Calculated properties

crystal  symmetry  case  theory  result
orthorhombic intermetallic Ta3V2Mo3(010) surface  Immm  11.2-Å-thick slab  DFT-PBEsol  surface energy 2.88 J/m²
intermetallic ScPd2Cu  -  film, in (100) orientation,, film thickness ca. 10 Å, Miller indices {110} referred to the underlying tetragonal lattice  DFT-PBEsol  lattice constant a 4.025 Å; lattice constant b 7.324 Å; mean distance to the nearest neighbour 2.676 Å; height between the outermost atoms 7.997 Å